DFT results

- NbNSe [Pmmn, no. 59]: DFT (r2SCAN) mass per unit volume 5.32 g/cc, formation energy ΔEcp relative to the most competing phases 24 meV per atom, cohesive energy 5.54 eV/atom, density of states at the Fermi level 0.02 per eV per atom